| Crystal | Space group | System | Functional | Remark | Result |
|---|---|---|---|---|---|
| diamond cubic Si | Fd-3m, cubic | Ta_i defect, charge 0, spin 1/2, about C3v symmetry, nucleus: Si with 4 Si at 2.35 to 2.36 Å, 6.09 Å from the atom with the most spin, mean of 6 alike | HSE | sensitive to the k-mesh | net spin on the atom (in its Voronoi cell) 0.005 electrons; net s spin on the atom (in its PAW sphere) 0.001 electrons; net p spin on the atom (in its PAW sphere) 0.001 electrons |
| 4H-SiC | P63mc, hexagonal | Fe_i defect, 4H polytype, charge -1, spin 1/2, about C1 symmetry, nucleus: C with 4 Si at 1.78 to 1.94 Å and 1 Fe at 2.02 Å, 2.02 Å from the atom with the most spin | r2SCAN on HSE06 geometries | - | net spin on the atom (in its Voronoi cell) 0.003 electrons |
| monoclinic HfO2 | P21/c | interstitial N, charge +2, spin 1/2, about C1 symmetry, nucleus: Hf with 7 O at 2.06 to 2.27 Å and 1 N at 2.40 Å, 2.4 Å from the atom with the most spin | HSE | - | net spin on the atom (in its Voronoi cell) -0.007 electrons; net p spin on the atom (in its PAW sphere) -0.001 electrons; net d spin on the atom (in its PAW sphere) -0.006 electrons |
| β-Si3N4 | - | Si_N-V_N complex, charge -1, spin 1/2, on the N site with 3 Si at a mean 1.74 Å and the N site with 3 Si at a mean 1.74 Å, about C1 symmetry, nucleus: Si with 3 N at 1.74 to 1.78 Å and 1 Si at 2.21 Å, 4.73 Å from the atom with the most spin | r2SCAN on HSE06 geometries | this charge is never the stable one | net spin on the atom (in its Voronoi cell) 0.108 electrons |
| alpha-quartz SiO2 | P3221, trigonal | Sn_Si-F_i complex, charge 0, spin 1/2, about C1 symmetry, nucleus: Sn with 4 O at 1.90 to 2.07 Å and 1 F at 2.02 Å, part of the defect, 2.07 Å from the atom with the most spin | HSE | HSE06, which gave the structure, may spread the hole too far | net spin on the atom (in its Voronoi cell) -0.010 electrons; net s spin on the atom (in its PAW sphere) -0.005 electrons; net p spin on the atom (in its PAW sphere) -0.009 electrons; net d spin on the atom (in its PAW sphere) -0.003 electrons |
| hexagonal La2O3 | P-3m1, trigonal | Al_La defect, charge +1, spin 1/2, about Cs symmetry, nucleus: La with 7 O at 2.35 to 2.77 Å, 4.98 Å from the atom with the most spin, mean of 2 alike | DD-PBE0 on HSE06 geometries | - | net spin on the atom (in its Voronoi cell) 0.000 electrons |
| zinc-blende SiGe | F-43m | vacancy of Si, an ordered alloy, charge +1, spin 1/2, about C3v symmetry, nucleus: Ge with 4 Si at 2.40 to 2.41 Å, 4.0 Å from the atom with the most spin, mean of 3 alike | r2SCAN on HSE06 geometries | sensitive to the k-mesh | net spin on the atom (in its Voronoi cell) 0.035 electrons |
| monoclinic ZrO2 | P21/c | F on O's site next to interstitial H, charge +1, spin 1/2, on the O site with 3 Zr at a mean 2.09 Å, about C1 symmetry, nucleus: Zr with 6 O at 2.11 to 2.21 Å and 1 F at 2.23 Å, with the most spin | r2SCAN on HSE06 geometries | this charge is never the stable one | net spin on the atom (in its Voronoi cell) 0.358 electrons |
| bixbyite In2O3 | Ia-3 | F on O's site next to a vacancy of In, charge -1, spin 1/2, on the In site with 6 O at a mean 2.19 Å, about C1 symmetry, nucleus: F with 3 In at 2.21 to 2.31 Å, part of the defect, 4.61 Å from the atom with the most spin | r2SCAN on HSE06 geometries | this charge is never the stable one | net spin on the atom (in its Voronoi cell) 0.000 electrons |